r²SCAN predicts that Ba1 Mg3 Sn2 (C2/m) has an elastic constant (C44) of 28.0 GPa, an elastic constant (C55) of 26.6 GPa, an elastic constant (C66) of 23.2 GPa, an elastic constant (C15) of -7.4 GPa, an elastic constant (C25) of 4.4 GPa and an elastic constant (C35) of 3.7 GPa.
r²SCAN predicts that AgPtF6 (C2/c) has a gap slope with pressure of 5.6 meV/GPa, a calculated gap slope with log volume of -0.22 eV, a calculated least direct gap slope with log volume of -0.27 eV, a log moment slope with log volume of -0.15 and a hydrostatic bulk modulus of 39.6 GPa.